DFT results

Q: What does r²SCAN give for Re substituting for Mg in MgO in Fm-3m (1 in 27) (remark: doubtful)?
A: The maximum site-projected spin moment is 0.613 μB.

Task: estimate the r²SCAN+SOC result for Zn₂GeTe₄ in I4̄2m.
Answer: electron effective mass m* 0.51 mₑ